Simulation summary

| Crystal | Symmetry | System | Method | Remark | Result |
|---|---|---|---|---|---|
| wolframite InTaO4 | P2/c | -3% uniaxial strain along [100] | LAK | - | E(ε) − E(0) 5.441 meV/atom; σ (uniaxial, tension positive) -4.133 GPa |
| ordered Mg0.2Cd0.8S0.8Te0.2 | R3m, #160 | uniaxial strain ε = +1.2% along [0001] | MACE-MPA-0 (machine-learned potential) | - | E(ε) − E(0) 0.652 meV/atom; σ (uniaxial, tension positive) 0.639 GPa |
| WMoSSe3 | Pm | -1.6% uniaxial strain along [010] | MACE-MPA-0+D3(BJ) (machine-learned potential) | - | E(ε) − E(0) 3.247 meV/atom; σ (uniaxial, tension positive) -3.281 GPa |
| S6Se2Sn3Ti | C2, #5 | (100) biaxial strain, ε∥ = +1.6%, ε⊥ = 0 | DFT-r2SCAN | - | E(ε) − E(0) 3.139 meV/atom; mean in-plane stress (negative in compression) 1.414 GPa |
| Cu2Se3Si | P21/c, #14 | (001) biaxial strain, ε = -1.5% | PET-MAD-S 1.6 (machine-learned potential) | - | E(ε) − E(0) 2.557 meV/atom; mean in-plane stress (negative in compression) -1.273 GPa |
| CdHgZn6Te8 | Cm | +3% uniaxial strain along [010], other dimensions held | Stillinger-Weber (force field) | - | E(ε) − E(0) 6.938 meV/atom; σ (uniaxial, tension positive) 2.489 GPa |
| VZr8 | I4/mmm, #139 | (001) biaxial strain, ε = -1.5% | DFT-PBEsol | doubtful | E(ε) − E(0) 2.533 meV/atom |
| D022 vanadium trialuminide | I4/mmm, #139 | (110) biaxial strain, ε = +2% | MACE-MPA-0 (machine-learned potential) | - | E(ε) − E(0) 11.07 meV/atom; mean in-plane stress (negative in compression) 5.997 GPa |
| wurtzite indium arsenide | - | uniaxial strain ε = +2% along [0001] | GFN1-xTB (tight binding) | - | E(ε) − E(0) 2.329 meV/atom; σ (uniaxial, tension positive) 1.346 GPa |
| ordered Cd0.2Zn0.8O | Immm, #71 | uniaxial strain ε = +4.5% along [010] | DFT (LDA) | - | E(ε) − E(0) 11.07 meV/atom; σ (uniaxial, tension positive) 7.401 GPa |
| double perovskite La2LiNbO6 | - | (001) biaxial strain, ε = -1.2% | DFT-PBEsol | - | E(ε) − E(0) 1.982 meV/atom; mean in-plane stress (negative in compression) -2.050 GPa |
| AsTe | Fm-3m, #225 | shear strain of +3.6% between the [001] and [110] directions | DFT-PBEsol | doubtful: the k-mesh, or the interpolation on it, may be too coarse | E(ε) − E(0) 0.402 meV/atom; shearing stress 0.260 GPa |
| copper carbodiimide | R-3m, #166 | -4.5% uniaxial deformation along [0001], cell otherwise fixed | MACE-MPA-0 (machine-learned potential) | - | E(ε) − E(0) 20.23 meV/atom; σ (uniaxial, tension positive) -14.94 GPa |
| HT-TiPtGe | Pnma | -1.5% biaxial strain in the (001) plane | PET-OMat-S (machine-learned potential) | - | E(ε) − E(0) 6.017 meV/atom; mean in-plane stress (negative in compression) -4.129 GPa |
| SSeTi | - | sheet, +4% in-plane uniaxial strain perpendicular to the shortest lattice vector, other dimensions fixed | SevenNet-l3i5 (machine-learned potential) | - | E(ε) − E(0) 10.46 meV/atom; in-plane uniaxial stress (+ tensile, − compressive) 2.322 N/m |
| Ba2LaO6Ta | R-3, #148 | (11-20) biaxial strain, ε = -0.5% | SevenNet-l3i5 (machine-learned potential) | doubtful: the cells may differ in a second way, such as a distortion that only some of them made, so their differences needn't come from the stated change | E(ε) − E(0) -0.019 meV/atom; mean in-plane stress (negative in compression) -0.748 GPa |
| lapieite (CuNiS3Sb) | - | (001) biaxial strain, ε = -0.5% | DFT-PBEsol | - | E(ε) − E(0) 0.302 meV/atom; mean in-plane stress (negative in compression) -0.467 GPa |
| Rb2Al2BiAsH2 | Pm | -1.6% uniaxial strain along [010] | DFT-r2SCAN | - | E(ε) − E(0) 1.255 meV/atom; σ (uniaxial, tension positive) -0.937 GPa |
| Ge2Ni4Si2Zr3 | Immm, #71 | (010) biaxial strain, ε = +3% | PET-OMat-S (machine-learned potential) | - | E(ε) − E(0) 22.82 meV/atom; mean in-plane stress (negative in compression) 7.784 GPa |
| ordered Cd0.5Zn0.5O | P3m1, #156 | uniaxial strain ε = -0.5% along [1-100] | DFT-PBEsol | - | E(ε) − E(0) 0.098 meV/atom; σ (uniaxial, tension positive) -0.365 GPa |
| ordered Hg0.375Zn0.625S0.625Se0.375 | P3m1, #156 | (0001) biaxial strain, ε = +1% | DFT-r2SCAN | - | E(ε) − E(0) 1.457 meV/atom; mean in-plane stress (negative in compression) 1.065 GPa |
| GaAl4As5 | I-4m2 | -1% uniaxial strain along [110] | GFN1-xTB (tight binding) | - | E(ε) − E(0) 0.356 meV/atom; σ (uniaxial, tension positive) -0.495 GPa |
| In3GaAs2Sb2 | Fmm2 | -0.75% biaxial strain in the (001) plane | DFT-PBEsol | - | E(ε) − E(0) 0.960 meV/atom; mean in-plane stress (negative in compression) -0.563 GPa |
| SnO | Pmn21 | +5.4% shear strain between [001] and [010] | MACE-MPA-0+D3(BJ) (machine-learned potential) | - | E(ε) − E(0) 1.726 meV/atom; shearing stress 0.521 GPa |